Task: estimate the r2SCAN result for NiRuBeSi (F-43m).
Answer: ΔE_f -0.56 eV/atom

Q: What does PBEsol give for CdZn5 (P-6m2)?
A: The ΔE_f is 0.06 eV/atom.

Task: estimate the r2SCAN result for Ru3RhGe4 (R3, rhombohedral).
Answer: ΔE_f -0.30 eV/atom

Task: estimate the PBEsol result for LiMoCrAl5 (P4/mmm).
Answer: ΔE_f -0.15 eV/atom

Q: What does r2SCAN give for TcAlGe (P4/nmm, tetragonal)?
A: The ΔE_f is -0.41 eV/atom.

Task: estimate the r2SCAN result for ThMgGa (P-62m, hexagonal).
Answer: ΔE_f -0.39 eV/atom

Task: estimate the r2SCAN result for LiF (P63/mmc, hexagonal).
Answer: ΔE_f -3.06 eV/atom
Experiment gives LiF (Fm-3m) a formation enthalpy of -616 kJ/mol (298 K).

Task: estimate the r2SCAN result for purple plague (AuAl2).
Answer: ΔE_f -0.48 eV/atom
When it is measured, the formation enthalpy is -30.2 kcal/mol (298 K).